Computed values

Calculations on Ta2Mn3Ru (P63/mmc) (transition: Néel) with r²SCAN disordered spins yield a Néel temperature in the mean-field approximation from disordered local moments of 878 K.